DFT results

## Ca2PtRhO6 [C2/m]
DFT-r2SCAN results
absolute local spin moment on Rh including SOC: 0.47 Bohr magnetons

## La2UZrN4 [P2/m]
DFT-r2SCAN results
absolute local spin moment on U including SOC: 0.71 Bohr magnetons

## Pb2ReO5 [P2/c]
DFT-r2SCAN results
absolute local spin moment on Re including SOC: 0.31 Bohr magnetons

## MnCs4Sb2Br12 [R-3m, rhombohedral]
r²SCAN+U+rVV10 results
absolute local spin moment on Mn including SOC: 4.51 Bohr magnetons

## Ni-Pd-Pt compound Ni3Pd3Pt2 [Immm, orthorhombic]
DFT-r2SCAN results
absolute local spin moment on Ni including SOC: 1.04 Bohr magnetons
absolute local spin moment on Pd including SOC: 0.33 Bohr magnetons
absolute local spin moment on Pt including SOC: 0.32 Bohr magnetons
total ms (with SOC): 4.45 μB per formula unit

## K2PaNpO6 [Fm-3m]
DFT-r2SCAN results
absolute local spin moment on Np including SOC: 1.70 Bohr magnetons
total ms (with SOC): 1.88 μB per formula unit

## iron indium tin sulfide Fe3InSnS2 [R-3m, rhombohedral]
DFT-r2SCAN results
absolute local spin moment on Fe including SOC: 2.47 Bohr magnetons
total ms (with SOC): 7.03 μB per formula unit

## Cr-Ir compound CrIr3 [P6_3/mmc, hexagonal]
DFT-r2SCAN results
absolute local spin moment on Cr including SOC: 1.96 Bohr magnetons
absolute local spin moment on Ir including SOC: 0.32 Bohr magnetons
total ms (with SOC): 0.98 μB per formula unit

## Mn2Rh3Ir3 [Pmmm]
DFT-r2SCAN results
absolute local spin moment on Mn including SOC: 3.56 Bohr magnetons

## CrSbO4 [I-4m2, tetragonal]
r²SCAN+U results
absolute local spin moment on Cr including SOC: 2.45 Bohr magnetons

## Mo2NbTe2Se4 [P3m1, trigonal]
r²SCAN+rVV10 results
absolute local spin moment on Nb including SOC: 0.34 Bohr magnetons
total ms (with SOC): 0.84 μB per formula unit

## V-W-Pt compound V2WPt5 [Pbam, orthorhombic]
DFT-r2SCAN results
absolute local spin moment on V including SOC: 1.42 Bohr magnetons

## V-Pd-Pt compound VPd2Pt3 [P2_1/m, monoclinic]
DFT-r2SCAN results
absolute local spin moment on V including SOC: 1.32 Bohr magnetons

## ZrCoNiSn [F-43m]
DFT-r2SCAN results
absolute local spin moment on Co including SOC: 1.50 Bohr magnetons

## Hf-Fe-Ga compound HfFe6Ga6 [Immm, orthorhombic]
DFT-r2SCAN results
absolute local spin moment on Fe including SOC: 2.52 Bohr magnetons
total ms (with SOC): 13.83 μB per formula unit

## sodium americium molybdenum oxide NaAmMo2O8 [I-4, tetragonal]
DFT-r2SCAN results
absolute local spin moment on Am including SOC: 5.32 Bohr magnetons
total ms (with SOC): 5.84 μB per formula unit

## KNpVCl6 [P-31c]
r²SCAN+U results
absolute local spin moment on Np including SOC: 3.58 Bohr magnetons
absolute local spin moment on V including SOC: 2.51 Bohr magnetons
total ms (with SOC): 6.87 μB per formula unit

## actinium plutonium oxide Ac6PuO12 [R-3, rhombohedral]
r²SCAN+U results
absolute local spin moment on Pu including SOC: 2.02 Bohr magnetons
total ms (with SOC): 1.88 μB per formula unit

## potassium cerium actinium oxide K4CeAc3O8 [R-3m, rhombohedral]
r²SCAN+U results
absolute local spin moment on Ce including SOC: 0.93 Bohr magnetons
total ms (with SOC): 0.99 μB per formula unit

## Cr-Au compound CrAu3 [Pmmn, orthorhombic]
DFT-r2SCAN results
absolute local spin moment on Cr including SOC: 3.78 Bohr magnetons

## lanthanum manganese telluride La6MnTe2 [P-62m, hexagonal]
r²SCAN+rVV10 results
absolute local spin moment on La including SOC: 0.22 Bohr magnetons
absolute local spin moment on Mn including SOC: 3.97 Bohr magnetons
total ms (with SOC): 0.58 μB per formula unit

## KAmNb4O12 [Amm2]
DFT-r2SCAN results
absolute local spin moment on Am including SOC: 5.35 Bohr magnetons
total ms (with SOC): 5.83 μB per formula unit

## Sc5Co2Sb [I4/mcm]
DFT-r2SCAN results
absolute local spin moment on Co including SOC: 0.97 Bohr magnetons
total ms (with SOC): 0.14 μB per formula unit

## sodium thallium plutonium chloride Na2TlPuCl6 [R3, rhombohedral]
r²SCAN+rVV10 results
absolute local spin moment on Pu including SOC: 4.55 Bohr magnetons
total ms (with SOC): 4.85 μB per formula unit

## Li2ScPaS4 [P2/m]
DFT-r2SCAN results
absolute local spin moment on Sc including SOC: 0.21 Bohr magnetons
absolute local spin moment on Pa including SOC: 0.91 Bohr magnetons

## Mn-Ni-Sn compound MnNi4Sn [C2/m, monoclinic]
DFT-r2SCAN results
absolute local spin moment on Mn including SOC: 3.55 Bohr magnetons

## Np-Ga compound NpGa2 [P6/mmm, hexagonal]
DFT-r2SCAN results
absolute local spin moment on Np including SOC: 3.65 Bohr magnetons

## potassium lithium plutonium bromide KLiPuBr5 [C2/c, monoclinic]
r²SCAN+U results
absolute local spin moment on Pu including SOC: 4.66 Bohr magnetons
total ms (with SOC): 4.86 μB per formula unit

## FeCoIrAl [F-43m]
DFT-r2SCAN results
absolute local spin moment on Fe including SOC: 3.21 Bohr magnetons
absolute local spin moment on Co including SOC: 1.63 Bohr magnetons
absolute local spin moment on Ir including SOC: 0.43 Bohr magnetons
total ms (with SOC): 4.99 μB per formula unit

## OsPuGeH2 [Cmcm, orthorhombic]
DFT-r2SCAN results
absolute local spin moment on Pu including SOC: 4.12 Bohr magnetons

## potassium lanthanum protactinium sulfide KLaPaS4 [Imma, orthorhombic]
r²SCAN+rVV10 results
absolute local spin moment on Pa including SOC: 0.84 Bohr magnetons
total ms (with SOC): 0.93 μB per formula unit

## Ta-Co-Pd compound TaCo4Pd [F-43m, cubic]
DFT-r2SCAN results
absolute local spin moment on Ta including SOC: 0.47 Bohr magnetons
absolute local spin moment on Co including SOC: 1.79 Bohr magnetons
total ms (with SOC): 6.05 μB per formula unit